Computed values

V2AlC (P63/mmc), interstitial Sn by RPBE on r²SCAN geometries (remark: not checked against measurements; it pushes an atom of Al off its site) → E_sol(Sn) vs. bulk Sn 4.03 eV
Si in fcc Al at the Σ = 11 symmetric tilt boundary, GB plane (332), rotation axis [11̄0], solute concentration at the boundary of 1 atom/1.12 nm² by DFT (r2SCAN) (remark: only its sign was checked against measurements) → solute-induced change in the work of separation per solute atom in the Rice-Wang model, lowest-energy site on either fracture surface (negative = embrittling) -0.16 eV, change in ideal work of separation per area, solute in its most stable free-surface site on either side -0.02 J m⁻²
Sr+Zr co-substituted AlN in the zinc blende structure (cation site fractions: Sr 4.17%, Zr 4.17%), fully relaxed Al₄₄Sr₂Zr₂N₄₈ supercell, one special quasi-random structure by DFT (r2SCAN) (remark: not checked against measurements) → energy relative to the wurtzite-type (B4) structure 74.4 meV per formula unit
reaction Ni(cyclo[CCHCHCHCH])(Cp)* → Ni(Cp)* + cyclo[CCHCHCHCH]* on Al/Ni-terminated NiAl(110) by harmonic transition-state theory on RPBE//rev-vdW-DF2 (remark: an adsorbate's ring lies on the surface, and has nearly left its metal; the saddle has no imaginary mode on a rigid slab) → log10 of the forward rate constant in s⁻¹ at 200 °C 9.1, log10 of the forward rate constant in s⁻¹ at 300 °C 9.7, log10 of the forward rate constant in s⁻¹ at 400 °C 10.1
alpha-Al₂O₃ (R3̄c), complex formed by a Ga-on-Al substitution and a C-on-Al substitution (Ga_Al–C_Al), charge 0, spin 1/2, about C1 symmetry, nucleus: O with 1 C at 1.38 Å, 2 Al at 1.95 to 2.15 Å and 1 Ga at 2.23 Å, 1.38 Å from the atom with the most spin by hybrid DFT (HSE06) (remark: this charge is never the stable one) → smallest-magnitude principal value of the ¹⁷O hyperfine tensor 0.50 MHz, principal component of A(¹⁷O) with the second-largest magnitude -2.28 MHz, oxygen-17 hyperfine interaction tensor eigenvalue farthest from zero -41.9 MHz, core contribution to the ¹⁷O Fermi contact term 8.19 MHz
monoclinic Ga₂O₃, complex formed by an O self-interstitial and a Hf-on-Ga substitution (Oᵢ–Hf_Ga), charge 0, spin 1/2, on the Ga site with 6 O at a mean 2.00 Å, about C1 symmetry, nucleus: O with 1 Ga at 2.00 Å, 2 O at 2.05 to 2.20 Å and 1 Hf at 2.08 Å, part of the defect and with the most spin by hybrid DFT (HSE06) (remark: this charge is never the stable one) → isotropic ¹⁷O HFCC -37.0 MHz, ¹⁷O anisotropic hfi parameter (A∥ − a)/2 -107 MHz, ¹⁷O NQCC -8.82 MHz, EFG asymmetry (Vxx − Vyy)/Vzz 0.38, spin-up minus spin-down electron count in the atom's Voronoi cell 0.633 electrons, s-projected spin magnetization within the atom's PAW sphere 0.009 electrons
ZnO, complex formed by a N-on-O substitution and a Ga-on-Zn substitution (N_O–Ga_Zn), charge 0, Cs symmetry, local vibrational mode: the highest of 4, mainly a stretch of Ga-N by DFT (r2SCAN) (remark: its lab check passed, but had no case like this) → harm. freq. 732 cm^-1, localised-mode wavenumber in the harmonic approximation for ¹⁵N rather than ¹⁴N on the defect's N site 710 cm^-1
amorphous oxide of Ga and Zn in the atomic ratio 1:5, O atom (bonded to 1 Ga and 3 Zn; 3.73 Å from the defect) at interstitial H (charge -1; as a hydroxyl; nearest metals Zn at 2.3 Å, Zn at 2.3 Å, Zn at 2.4 Å, Zn at 2.6 Å and Zn at 2.9 Å) by HSE06 on r²SCAN geometries (remark: such values missed their lab check; a learned potential made the glass; it may ionize in a larger cell; metals trap two of the electrons, and in HSE06 such forms are almost never as stable as charge +1; includes a lasting rearrangement of the glass) → oxygen-17 quadrupolar coupling C_Q 3.17 MHz
HfO₂ (Pca2₁), complex formed by a Ti-on-Hf substitution and a F-on-O substitution (Ti_Hf–F_O), charge +2, spin 1/2, on the O site with 3 Hf at a mean 2.10 Å, about C1 symmetry, nucleus: O with 1 Ti at 2.10 Å, 2 Hf at 2.16 to 2.33 Å and 1 O at 2.23 Å, with the most spin by hybrid DFT (HSE06) (remark: the electron may be partly the host's own) → p-projected spin magnetization within the atom's PAW sphere 0.501 electrons
ligand-exchange pathway from CrO₂Cl₂ + AlH(CH₃)₂ to CrH(O)₂Cl + Al(CH₃)₂Cl in the gas phase by PBE0-D3(BJ) on a saddle from the learned potential OrbMol-v2 (remark: not checked against measurements; DFT didn't confirm this saddle) → electronic energy of the transition state for step 2 of 2 on the singlet pathway relative to the separated reactants -101.9 kJ mol⁻¹
oxidation of the Si–Sn bond in the SiGeSn cluster model SiH₂(OH)-SnH₃ by H₂O₂ in aqueous solution, explicit solvation by 3 extra waters, 1 molar etchant, oxidation in more than one elementary step by ωB97M-V/C-PCM//B3LYP-D4 (remark: this method missed its lab check; the change with temperature is unreliable) → decadic logarithm of the Eyring–Polanyi rate per bond in s⁻¹ at 80 °C with etchant at 1 mol dm⁻³ -1.3
Ir(acac)(CO)₂* → Ir(CO)₂* + acac* on Ir(211) with 2.2 Si per nm² preadsorbed, 1.82 nm² cell, acac: acetylacetonate by rev-vdW-DF2 (remark: the saddle has no imaginary mode on a rigid slab) → TS Ir···O distance (bond cleavage) 3.27 Å, net Bader charge on the adsorbate in the activated complex -0.87 e, ΔZPE‡ (forward) -0.07 eV
anatase TiO2 with 1 Zn for Ti and 1 interstitial Zn in 16 formula units, lowest arrangement found, stress-free, space group Pm, the ideal anatase cell's axes a ≤ b by DFT (PBEsol) (remark: the same calculation in r2SCAN+rVV10 missed its lab check; functionals give different space groups; the cell is polar, so this may be a frozen ferroelectric's response) → soft-mode wavenumber along a 47 cm^-1, soft-mode frequency (E ∥ b) 63 cm^-1, frequency of the c-polarised soft phonon 312 cm^-1, soft-mode fraction of the ionic dielectric constant along a 0.43, relative weight of the soft mode in the phonon part of the permittivity (E ∥ b) 0.13, fractional soft-mode contribution to ε_ion along c 0.23
reaction AlH2(acac)* → AlH(acac)* + H* on Al/Cu-terminated η2-CuAl(001) (axes b < c < a), acac: acetylacetonate by optB88-vdW//rev-vdW-DF2 (remark: the same calculation in rev-vdW-DF2 missed its lab check) → activation energy (Ea) relative to the adsorbed reactant state 0.59 eV, apparent activation energy relative to the gas-phase reactant -2.31 eV
initially bare Si(100), with buckled dimers (p(2×2)), after adsorbing 10.2 I per nm², reaction 1/2 I2(g) → I(surface), 1.18 nm² cell by r²SCAN+rVV10 (remark: this method missed its lab check on metals; a rebuilt layer, which a real surface needn't reach) → mean ΔE_rxn from zero up to this coverage -1.32 eV, mean differential reaction energy over the coverage step from 8.5 per nm² to this coverage -0.59 eV
Al₃Sc (Pm3̄m), Sb-on-Al substitution (Sb_Al) by DFT (r2SCAN) (remark: not checked against measurements) → solution energy of Sb relative to bulk Sb and bulk Al 0.90 eV
HCl adsorbed on Al/Rh-terminated RhAl(110) precovered with 6.9 Cl per nm², 1.01 nm² cell by rev-vdW-DF2 (remark: an adsorbed state may be short-lived) → net QTAIM charge on the adsorbate -0.13 e, Δφ on adsorption -0.02 eV, wavenumber of the stiffest harmonic adsorbate mode 1354 cm^-1
first transition state in the aqueous cleavage of the Si-O bond of Si(OH)2-O in the ring Si(OH)2O(SiH2O)4 (a cluster model of SiO2) by H2PO4⁻, 3 further explicit waters, etchant at 1 mol/L, associative path; at this point: Si-O forms by ωB97M-V/SMD//B3LYP-D4 → Wiberg bond index (WBI) for the Si-O bond to the departing group 0.68, IAO charge on the central Si atom 1.89 e, IAO charge on the leaving O -1.01 e, Si-O WBO (bond being formed) 0.21
CF₄ on fluorinated anatase TiO₂(101), 5.2 terminal + 5.2 bridging F per nm², molecular adsorption, coverage 0.86 nm⁻² by r²SCAN+rVV10 → deformation energy of the surface 0.00 eV, energy cost of distorting the adsorbate from its free geometry to its adsorbed geometry 0.00 eV, interaction energy between the deformed adsorbate and the deformed surface -0.24 eV, nonlocal dispersion contribution to the adsorption energy -0.16 eV, adsorption-induced change in zero-point energy 0.01 eV, maximum adsorbate vibrational wavenumber (harmonic approximation) 1243 cm^-1
rutile SnO₂, complex formed by a vacant Sn site and a Sb-on-Sn substitution (Va_Sn–Sb_Sn), charge -2, spin 1/2, about C1 symmetry, nucleus: Sb with 6 O at 1.88 to 2.07 Å, part of the defect, 5.11 Å from the atom with the most spin by DD-PBE0 on HSE06 geometries (remark: not fully relaxed; the isotropic part lacks core polarization) → isotropic HFCC a_iso of antimony-121 -0.84 MHz, anisotropic ¹²¹Sb hyperfine constant b (A∥ = a + 2b) 0.15 MHz
amorphous SiOCN with 11% H (modelled as Si40O40N18C10H14), reaction Si-C + HBr → Si-Br + H-C of one molecule with one Si-C bond, at the bond with the lowest transition state found by rev-vdW-DF2 on r²SCAN+rVV10 geometries (remark: barely checked against measurements; the glass is a bond-switching model; probably about 0.2 eV too low, to judge by coupled cluster on molecules) → ETS − E(lowest state of the molecule beside the bond) 1.25 eV
Si-Si oxidation step for Si in HCl/H₂O₂/H2O solution (cluster model: SiH(SiH₃)₂-SiH₃), microsolvated by 3 additional waters, 1 M etchant with its components preassociated, oxidation in a single step by ωB97M-V/C-PCM//B3LYP-D4 (remark: this method missed its lab check; the change with temperature is unreliable; another saddle is lower in this method) → decadic logarithm of the Eyring–Polanyi rate per bond in s⁻¹ at 80 °C with the pre-formed etchant complex at 1 mol dm⁻³ -11.5
MoBr₄ on CH₃-precovered Mo(110) (7.1 CH₃/nm²), slab area 1.12 × 10⁻¹⁴ cm² per cell by optB88-vdW//rev-vdW-DF2 (remark: the same calculation in rev-vdW-DF2 missed its lab check on clean surfaces) → ΔE_ads (negative for stable adsorption) -1.37 eV
bare Rh(111) surface, ordered monolayer of the phosphonic acid C12H24F3O3P (R-PO(OH)2 → RPO3H* + ½ H2, R = 12,12,12-trifluorododecyl), Γ = 4.6 molecules nm⁻², 2/cell by rev-vdW-DF2 (remark: this kind of calculation missed its lab check) → d_SAM (top uncoated-surface atom to top adsorbate atom, excl. H) 17.3 Å
HfZrO₄ (Pc), complex formed by a Sr-on-Hf substitution and a N-on-O substitution (Sr_Hf–N_O), polar orthorhombic phase, alternating Hf and Zr (001) planes, +1 charge state, 3-fold coordinated O site, C1 symmetry by HSE06 at r²SCAN's lattice → interatomic distance d_N–O from the defect N, averaged over 2 adjacent O atoms 1.442 Å
substitutional fluorine impurity (F_O) in low-density (4.75 g cm⁻³) amorphous InGaZnO₄, O site originally coordinated by two Ga at 1.83 and 1.85 Å and one Zn at 1.90 Å by HISS (remark: a learned potential made the glass; not checked against measurements; one site in one model) → Fermi level, counted upwards from the conduction band minimum, at which the ion takes two electrons and parts into a neutral O vacancy and a distant ion (charge +1) 0.23 eV
atomic phosphorus incorporated interstitially just below the Si-terminated (021) facet of ZrSi₂, c < a < b axes, P loading 1.6 atoms/nm², preferred subsurface site, depth 0–2.58 Å by rev-vdW-DF2 (remark: a whole plane shifted sideways, so it may depend on the slab's size; metastable, as a structure with a displaced host atom lies over 1 eV lower) → Δr_max (host atoms) 1.10 Å, host-lattice distortion energy E_dist 3.08 eV
SiH₃SiHSiH₃ adsorbed at Co/Si-terminated CoSi(100) with 0.6 nm⁻² of pre-adsorbed iPr-dad, 1.56 nm² cell, iPr-dad: 1,4-diisopropyl-1,4-diazabutadiene by optB88-vdW//rev-vdW-DF2 (remark: the same calculation in rev-vdW-DF2 missed its lab check on clean surfaces) → formation energy ΔEf with respect to gaseous SiH₄ and H₂ -3.20 eV
CF₂ on the clean TiO₂-terminated tetragonal SrTiO₃(001) surface, molecular adsorption, coverage 0.83 nm⁻² by ωB97M-V//r²SCAN+rVV10 (remark: not checked against measurements; the real surface's reconstruction is left out; at best metastable, as a reacted form is lower in r2SCAN+rVV10) → binding energy to the surface (negative if bound) -2.13 eV
additional cobalt atom in the amorphous Sc₂O₃ matrix, averaged over cells with only the lowest-energy site of each counted by r²SCAN+rVV10 on r²SCAN geometries (remark: not checked against measurements; a learned potential made the glass) → (2+/3+) CTL above the VBM 1.33 eV, (+/2+) CTL above the VBM 2.39 eV, (0/+) CTL above the VBM 3.33 eV, (-/0) CTL above the VBM 3.86 eV
hexagonal La₂O₃ (P3̄m1), complex formed by a vacant La site and a Si-on-La substitution (Va_La–Si_La), charge -1, spin 1/2, about C1 symmetry, nucleus: La with 7 O at 2.35 to 2.67 Å, 2.49 Å from the atom with the most spin, mean of 2 alike by PBEsol on HSE06 geometries (remark: this charge is never the stable one) → spin-up minus spin-down electron count in the atom's Voronoi cell -0.006 electrons
bare MgO(100), one impact of a neutral 25 eV Ar atom, incident along the normal, aimed at a point 0.1 Å from the highest atom, which is O, on a line that passes 0.09 Å from O at the top and 0.10 Å from Mg 2.1 Å below the top, slab at 0 K, at the moment of the greatest force on the projectile by PBEsol on r²SCAN geometries (remark: not checked against measurements; one trajectory, not a mean) → potential energy V (zero for the slab at rest with the projectile far away) 8.69 eV